crystal	space group	theory	remark	result
C14H10N4	P-1	r2SCAN+rVV10	-	gap slope with pressure -84.1 meV/GPa; calculated gap slope with log volume 1.18 eV; calculated least direct gap slope with log volume 0.84 eV; hydrostatic bulk modulus 14.0 GPa
Rb2AgCu2F7	I4/mmm	r2SCAN+U	-	formation energy -2.1 eV/atom
YRh4GaSn2	R-3m	r²SCAN	metallic, and in good metals electrons carry most of the heat	bulk over shear modulus 3.75; longitudinal sound speed 4.27 km/s; transverse sound speed 1.90 km/s; mean sound speed 2.14 km/s; Debye temperature 247 K; minimum lattice thermal conductivity 0.68 W/(m K)
NaRa2NpO6	Fm-3m	r2SCAN shifted to the HSE06 gap + spin-orbit coupling	-	refractive index at long wavelengths 1.98; electronic permittivity 3.94; refractive index at 589 nm 2.04; onset of direct absorption at 1 per μm 3.01 eV; calculated onset above band gap 0.28 eV; onset of direct absorption at 10 per μm 4.79 eV
RhPt	R-3m	r²SCAN	-	mean interband ε2 from 800 to 2500 nm 79
Y3Ga8	C2/m	r²SCAN	-	mean interband ε2 from 800 to 2500 nm 26
Sc2MgPt3	P4/mmm	r²SCAN	-	mean Bader charge (Sc) 1.69 e; mean Bader charge (Mg) 1.62 e; mean Bader charge (Pt) -1.67 e
CaIrZnGa	Amm2	r²SCAN	-	reflectance (450 nm) 55 %; reflectance (550 nm) 60 %; reflectance (633 nm) 62 %; reflectance (650 nm) 62 %